First-principles data

Formula  Space group  System  Functional  Remark  Result
tetragonal Ag-Cu compound Ag5Cu3  I4mm, No. 107  (100) facet, film thickness 9.9 Å  GGA-PBEsol  -  work function 4.41 eV
NiAs-type magnesium telluride  P6_3/mmc, No. 194  (11-20) facet, film thickness 12.5 Å  TASK  -  electron affinity 2.48 eV
Na2CdSTe  P3m1  N substituting for S, 16.7% N  GGA-PBEsol  -  net spin moment of the cell 1 μB; largest spin moment on one atom 0.683 μB
InGa7Sb8  Pmm2  -  r²SCAN  -  lattice constant a 4.376 Å; lattice constant b 8.760 Å; lattice constant c 12.35 Å
MgNi2AsO6  R3  Te substituting for As, 1 in 4  AM05  -  density of states within about 0.4 eV of the Fermi level 0.299 states/eV per atom; spin polarisation near the Fermi level 44.64 %; net spin moment of the cell 13.12 μB; largest spin moment on one atom 1.427 μB
cubic cesium lithium aluminum chloride Cs2LiAlCl6  Fm-3m, No. 225  Pb substitutional on Al (Pb(Al)), 1 in every 4 substituted  LDA  doubtful: the moment doesn't fit the electron count, so bands are partly filled on this k-mesh  net spin moment of the cell 0.729 μB; largest spin moment on one atom 0.147 μB
A15 V3Au  -  Cd substitutional on vanadium (Cd(V)), 1 in every 24 substituted  vdW-DF3-opt1  -  density of states within about 0.4 eV of the Fermi level 1.309 states/eV per atom
tetragonal Ta-W-Ru-Co compound TaWRu2Co4  P4mm, No. 99  -  GGA-PBEsol  -  density of states within about 0.4 eV of the Fermi level 0.925 states/eV per atom